DFT results

At the r2SCAN+rVV10 level, CaLaSb4 [No. 65] shows an unscreened plasma frequency of 5.67 eV, a square root of the mean-square Fermi velocity of 11.9 ×10⁵ m/s, an electrical resistivity times electron MFP of 19.2 ×10⁻¹⁶ Ω m², a smallest principal plasma frequency of 1.44 eV, a largest principal value of ωp of 7.56 eV and a ρλ along the most favorable axis of 11.5 ×10⁻¹⁶ Ω m².
At the r2SCAN+SOC level, Rb4Zr3Te16 [No. 15] shows a valence-band spin-splitting energy of 0.00 meV, a linear-in-k valence-band spin-splitting parameter of 0.00 eV Å, an energy separation of the spin-split conduction bands of 0.00 meV and a conduction-band spin-splitting coefficient α of 0.00 eV Å.
According to r2SCAN, ordered Ta0.5Nb0.5Mn [No. 123] has an electric field gradient (EFG) Vzz at tantalum nuclei of -1.80 ×10²¹ V/m², a quadrupole asymmetry parameter for tantalum of 0.00, an absolute value of the nuclear quadrupole coupling constant of tantalum of 138 MHz, a Ta NQR frequency ν_NQR (highest line) of 29.6 MHz, an electric field gradient (EFG) Vzz at niobium nuclei of 0.73 ×10²¹ V/m² and a quadrupole asymmetry parameter for niobium of 0.00.
At the r2SCAN+U+rVV10 level, Mn3In2Br8 [No. 12] shows an electric field gradient (EFG) Vzz at indium nuclei of -3.49 ×10²¹ V/m², a quadrupole asymmetry parameter for indium of 0.10, an absolute value of the nuclear quadrupole coupling constant of indium of 65.1 MHz and an In NQR frequency ν_NQR (highest line) of 10.8 MHz.
According to r2SCAN+rVV10, Sr5C4S [No. 8] has a magnetic polarization J of 0.035 T and a spin polarization ratio at the Fermi level of -23 %.
According to HSE06, ikaite (CaCO3·6H2O) has a theoretical bandgap of 7.00 eV.
At the r2SCAN level, SrCa2(PO4)2 [No. 166] shows a hole effective mass mh* in the (001) plane of 4.3 m_0 and a c-axis hole mass mh,c of 2.2 m_0.
At the r2SCAN level, Ba3Ir4Ge16 [No. 139] shows a modulus of rigidity of 30.1 GPa, an E-modulus of 81.5 GPa, a Poisson coefficient of 0.35, a density ρ of 8.09 g/cm^3, a bulk modulus of elasticity of 92.3 GPa and an AU of 0.35.
At the r2SCAN level, the 99Ru Mössbauer spectrum of Sr2Ru2Ge2C [C2/m] shows a δIS (Ru, rel. to Ru metal) of -0.15 mm/s, an electric quadrupole interaction parameter eQV_zz for ruthenium of 0.17 mm/s, an electric field gradient (EFG) Vzz at ruthenium nuclei of 2.24 ×10²¹ V/m² and a quadrupole asymmetry parameter for ruthenium of 0.86.
At the r2SCAN level, Zr2In3 [Fdd2] shows an unscreened plasma frequency of 3.09 eV, a square root of the mean-square Fermi velocity of 4.40 ×10⁵ m/s, an electrical resistivity times electron MFP of 24.0 ×10⁻¹⁶ Ω m², a smallest principal plasma frequency of 2.55 eV, a largest principal value of ωp of 3.75 eV and a ρλ along the most favorable axis of 17.2 ×10⁻¹⁶ Ω m².
At the r2SCAN+U level, Tl3UCl7 [No. 1] shows a conduction-band density-of-states effective mass of 11 m_0, an effective density of states in the conduction band at 300 K of 8.7e+20 cm^-3, an energy of the next same-spin conduction band above the lowest conduction band of 0.18 eV, an E_CBM(opposite spin) − E_CBM of 1.04 eV, a mh* of 4.5 m_0 and a density of states effective mass of holes of 2.4 m_0.
According to r2SCAN, ScTiRh6 [No. 123] has a width of the photon-energy range with hyperbolic dispersion of 0.00 eV and an average interband ε₂ between 800 and 2500 nm of 56.